| crystal | system | method | remark | result |
|---|---|---|---|---|
| capacitor stack at 0 V (film: wurtzite AlN (0001), both electrodes: Ru (0001)) | 8 cation planes thick, hcp Ru strained to fit the film, abrupt single-domain model, with 2/3 N added for each outermost cation at its top interface, polarized toward the top interface | RPBE on r2SCAN+rVV10 geometries | the same calculation in HSE06 missed its lab check | φBn at the interface where P points from the electrode into the film 2.67 eV; electron barrier height for polarization directed toward the interface 2.61 eV; p-type Schottky barrier with polarisation pointing away from the interface 1.67 eV; p-type Schottky barrier with polarisation pointing towards the interface 1.73 eV |
| rutile GeO2 (P42/mnm) doped with W on 2.08% of the Ge sites (7.5×10²⁰ cm⁻³) | neutral dopants repeated periodically, r2SCAN lattice constants of the undoped host, site symmetry mmm (D2h), SOC neglected | LAK on r2SCAN geometries | not checked against measurements; another form is close in energy, and other methods may prefer it | theoretical second-lowest majority-spin impurity band in the forbidden gap, mean energy relative to the valence band edge 2.81 eV; theoretical onset of the second-lowest majority-spin impurity band in the band gap above the VBM 2.81 eV; theoretical E_top − E_VBM of the second-lowest majority-spin impurity band in the gap 2.82 eV; filling of the second-lowest majority-spin dopant-induced band in the gap 98 %; W site projection of the second-lowest spin-majority in-gap defect band 70 %; contribution from atoms neighbouring the W impurity to the second-lowest-lying majority-spin defect band in the gap 19 % |
| amorphous InGaZnO_x (In/Ga/Zn molar ratio 3/2/1) | H atom (of a hydroxyl; nearest O at 0.980 and 2.06 Å; its O has Ga at 1.96 Å (which has 4 O), Zn at 2.07 Å (4 O), Ga at 2.09 Å (4 O)) at interstitial H (charge -1; as a hydroxyl; nearest metals Ga at 2.3 Å, Ga at 2.6 Å, Zn at 2.6 Å, Ga at 2.7 Å and In at 2.9 Å) | HSE06 on r2SCAN geometries | such values missed their lab check, which had only other elements; a learned potential made the glass; it may ionize in a larger cell; metals trap two of the electrons, and in HSE06 such forms are almost never as stable as charge +1 | ²H quadrupole coupling constant C_Q 0.253 MHz; η (EFG) 0.05 |
| the gas-phase insertion SiH(N(CH3)2)3 + SiCl2 → CH3N(CH3)Si(N(CH3)2)(SiHCl2)N(CH3)CH3 | - | PBE0-D3(BJ)//ωB97X-D3(BJ) | - | reaction enthalpy ΔHr (298 K) -161.5 kJ mol⁻¹ |